Simulation summary

At the HSE06 level, a neutral P vacancy (4-fold site) in BaCu2P2 (P4/nmm) (30-atom cell, from the pure elements) (remark: doubtful: it includes the strain energy of another functional's geometry) shows a ΔE_f of -0.03 eV. At the PBEsol level, Ag_{In} in chalcopyrite CuInS2 (I-42d, No. 122) (site fraction 1/8) shows a substitution energy of 1.47 eV. According to rVV10, the (10-10) surface of UAu2 (P6/mmm) (8.3 Å film) (remark: not the ground state) has a N(E) within ~0.2 eV of E_F of 1.674 states/eV per atom, a spin polarization ratio near the Fermi energy of 60.75 % and a maximum local spin moment of 2.568 Bohr magnetons. According to PET-MAD-S 1.6 (machine-learned potential), Ba4Na4SeS3F4 (I4mm) has a shear modulus (VRH average) of 22.64 GPa, an E_VRH of 57.48 GPa, a max. Γ phonon freq. (computed cell) of 324.5 cm⁻¹, an E_mix (ref. BaNaSeF and BaNaSF, both P4/nmm) of 2.162 meV per atom, a Poisson's ratio (Voigt–Reuss–Hill average) of 0.269 and a polycrystalline longitudinal sound velocity of 4.224 km s⁻¹.